DFT results

At the r²SCAN+rVV10 level, BiSn3Se6 (P21/m) shows a mean atomic volume of 27.5 Å³ per atom.